Computed values

Ca2MgAuN (No. 123) by r2SCAN meta-GGA → magnitude of e²qQ/h at the Mg site 26.2 MHz, highest Mg NQR frequency 7.85 MHz, electric field gradient V_zz at N 3.27 ×10²¹ V/m², quadrupole asymmetry parameter for nitrogen 0.00, magnitude of e²qQ/h at the N site 1.61 MHz, highest N NQR frequency 1.21 MHz
Hf2PdSb3 (No. 115) by r2SCAN meta-GGA → color coordinate L* 75, CIELAB a* (+ red, − green) 5, b* (CIELAB color) 6, chroma C* 8
SnS2 (R-3m) by r²SCAN+rVV10 shifted to the HSE06 gap → static refractive index n(0) 2.62, high-frequency dielectric constant 6.88, n(589 nm) 2.81, Δn(λ → ∞) 0.136, Δn at 589 nm 0.127, E_onset (direct absorption, α = 1/μm) 2.56 eV; vs expt.: SnS2 (CdI2 type, P-3m1): size of the birefringence 0.69 (single crystal, at 690 nm); SnS2 (P-3m1): refractive index 2.85 (in the basal plane), electronic permittivity 7.6 (in the basal plane, infrared reflectivity)
GdCo2CmO6 (No. 26) by r²SCAN+U → magnitude of m_s(Gd) with SOC 6.83 Bohr magnetons, Cm-site μ_spin magnitude (incl. SO coupling) 6.17 Bohr magnetons